Calculated properties

Substitutional N on the O site (N_O) (5-fold site) in lithium sodium carbonate (NaLiCO3) in P-62m, no. 189 (1 in 18) was studied in GGA-PBEsol, where its ΔE_sub equals 4.42 eV.
Within r2SCAN+D3(BJ)-ATM, substitutional Sn on the In site (Sn_In) in TaRu2In in P4/mmm, no. 123 (1 in 8) (remark: doubtful: it includes the strain energy of another functional's geometry) is found to have a ΔE_sub of 0.53 eV.
Within PET-OMat-S+D3(BJ) (machine-learned potential), substitutional Si on the B site (Si_B) (next to 4 N) in B5N3P2 in Imm2, no. 44 (1 in 35) is found to have a ΔE_sub of 0.67 eV.
Substitutional Ni on the Co site (Ni_Co) in cobalt distannide (CoSn2) in I4/mcm, no. 140 (1 in 8) was studied in r²SCAN, where its ΔE_sub equals -0.42 eV.
Substitutional Hf on the Ti site (Hf_Ti) in TiRuAl5 in P4/mmm, no. 123 (1 in 4) was studied in HSE, where its ΔE_sub equals -0.17 eV.
Substitutional Cr on the Sb site (Cr_Sb) (3-fold site) in Sb4Te3 in R-3m, no. 166 (1 in 16) was studied in r2SCAN+rVV10 (remark: doubtful: it includes the strain energy of another functional's geometry), where its ΔE_sub equals 0.82 eV.
Within GGA-PBEsol, substitutional Y on the Ti site (Y_Ti) in Heusler TiCo2Al in Fm-3m, no. 225 (1 in 8) is found to have a ΔE_sub of 1.80 eV.
Substitutional Al on the Si site (Al_Si) (site 5 of 6) in Si3GeSn2 in P3m1, no. 156 (1 in 18) was studied in DFT-LDA (remark: doubtful: it includes the strain energy of another functional's geometry), where its ΔE_sub equals 0.26 eV.
Within rev-vdW-DF2, substitutional Br on the Se site (Br_Se) (site 5 of 7) in Hf3ZrSe7Te in P3m1, no. 156 (1 in 21) is found to have a ΔE_sub of -0.25 eV.
Substitutional O on the N site (O_N) in Ti4InGeN2 in P-6m2, no. 187 (1 in 8) was studied in SevenNet-0 (machine-learned potential), where its ΔE_sub equals -0.61 eV.
Substitutional Bi on the Ta site (Bi_Ta) (next to 4 N and 2 O) in gamma-TaNO (1 in 16) was studied in optPBE-vdW (remark: doubtful: it includes the strain energy of another functional's geometry), where its ΔE_sub equals 7.41 eV.
Zn substituting for In (site 1 of 2) in Pd12In3Sn in P4/mmm (1 in 6) was studied in SG4, where its ΔE_sub equals 0.73 eV.
Within r²SCAN, Sb substituting for Ge in HfTi2GeO8 in Pmm2 (1 in 4) is found to have a ΔE_sub of 1.41 eV.
Substitutional vanadium on the Cr site in MoCr2 in Fd-3m, no. 227 (1 in 16) was studied in PET-OMat-S (machine-learned potential), where its ΔE_sub equals -0.13 eV.
Substitutional Al on the Zn site (Al_Zn) (site 2 of 3) in CaMg2Zn9 in C2/m, no. 12 (1 in 27) was studied in PET-OMAD-S (machine-learned potential), where its ΔE_sub equals 0.23 eV.
Within r2SCAN+SOC, substitutional Sc on the Hf site (Sc_Hf) (14-fold site) in Ti2Ni-type Hf2Pt (1 in 16) (remark: doubtful: it includes the strain energy of another functional's geometry) is found to have a ΔE_sub of -0.36 eV.
Within rSCAN, substitutional Pb on the Si site (Pb_Si) (site 3 of 3) in Mg9Si5 in P6_3/m, no. 176 (1 in 10) (remark: doubtful: it includes the strain energy of another functional's geometry) is found to have a ΔE_sub of 0.26 eV.
Within HSE, substitutional Hf on the vanadium site (Hf_V) (site 1 of 3) in V5Mo in P-3m1, no. 164 (1 in 30) is found to have a ΔE_sub of 1.19 eV.
Within r²SCAN, substitutional Re on the Ga site (Re_Ga) in full-Heusler FeCo2Ga (1 in 8) is found to have a ΔE_sub of 1.11 eV.
Within WC, substitutional Rh on the Ti site (Rh_Ti) in C11b Ti2Pd (1 in 18) (remark: doubtful: it includes the strain energy of another functional's geometry) is found to have a ΔE_sub of 0.04 eV.
Substitutional Sb on the Po site (Sb_Po) in Fr5CuO2Po in P4/mmm, no. 123 (1 in 4) was studied in r²SCAN, where its ΔE_sub equals 2.05 eV.
As substituting for Ge in Ca3ZnAl3Ge2 in P31m (1 in 6) was studied in OFR2 (remark: doubtful: it includes the strain energy of another functional's geometry), where its ΔE_sub equals -0.68 eV.
Substitutional Fe on the Pt site (Fe_Pt) in PtAu2 in I4/mmm, no. 139 (1 in 9) was studied in PET-OMat-S (machine-learned potential), where its ΔE_sub equals -0.04 eV.
Within r²SCAN, Sb substituting for Se in Au3VSe4 in P-43m (1 in 16) is found to have a ΔE_sub of 0.80 eV.